Simulation summary

| crystal | space group | system | theory | remark | result |
|---|---|---|---|---|---|
| ordered Cd0.5Zn2.5Sb2 | P-42m, No. 111 | - | BLYP | doubtful | density of electronic states g(E) within roughly 0.2 eV on either side of the Fermi level 0.261 states/eV per atom |
| Li4TaCo3O8 | R-3m, No. 166 | -4.5% uniaxial strain along [0001], other dimensions held | PBEsol | doubtful | E(ε) − E(0) 13.99 meV atom⁻¹ |
| HfTi3Ge4Si4 | C2 | - | PBEsol | - | formation energy from the elements -0.56 eV per atom |
| PdCoSi4 | P4/mmm, No. 123 | - | PBEsol | without LO-TO splitting | maximum zone-center phonon frequency (no LO-TO splitting) 392 1/cm |
| ordered RuGe0.25Si0.75 | R3, No. 146 | +1.2% biaxial strain in the (11-20) plane | PBEsol | doubtful: the gap is so narrow that the bands may be crossed or inverted | calculated E_g (direct) 0.276 eV |
| Li3MnNi2O6 | C2/m, No. 12 | - | PBE+U | - | formation energy from the elements -1.79 eV per atom |
| IrCoSi2 | P21 | - | PET-OMat-S (machine-learned potential) | - | bulk modulus B_0 234 GPa |
| RbYS2 | R-3m, No. 166 | -1% biaxial strain in the (11-20) plane | PET-OMAD-S (machine-learned potential) | - | E(ε) − E(0) 1.614 meV atom⁻¹; avg. in-plane stress (+ = tension) -0.996 GPa |
| MoSSe | - | 2D slab | MS2 | doubtful | ionization potential 5.44 eV |
| Cs2LiSbI6 | Fm-3m, No. 225 | -1.5% biaxial strain in the (001) plane | r2SCAN | - | mean atomic volume 42.5 Å³/atom |
| Ga2NP | Cm, No. 8 | - | PBEsol+D3 | - | formation energy from the elements -0.37 eV per atom |
| LaMnO3 | R-3c, No. 167 | no spin | PBE+U | doubtful: it includes the strain energy of another functional's geometry | total energy relative to the ferromagnetically initialized calculation 2848 meV per Mn atom |